5-layer stack of MoS2 in AbA CaC BcB CbC BaB stacking, stacking listed bottom to top, anions in uppercase | rev-vdW-DF2 with spin-orbit coupling (remark: not checked against measurements) | atom-averaged electrostatic potential of layer 2 minus that of layer 1 (counting from the bottom) 71.2 mV | atom-averaged electrostatic potential of layer 3 minus that of layer 2 (counting from the bottom) 61.6 mV | atom-averaged electrostatic potential of layer 4 minus that of layer 3 (counting from the bottom) -0.1 mV | atom-averaged electrostatic potential of layer 5 minus that of layer 4 (counting from the bottom) -69.7 mV